First-principles data

When Y2NiF8 [C2/m] is calculated with TM, the max. atomic spin moment m<sub>s</sub> is 1.748 Bohr magnetons.
We ran BEEF-vdW on a nanosheet of nickel bismuth fluoride NiBi<sub>2</sub>F<sub>8</sub> [C2/m] (2-layer stack) (remark: not the ground state) and found that its max. atomic spin moment m<sub>s</sub> is 1.703 Bohr magnetons.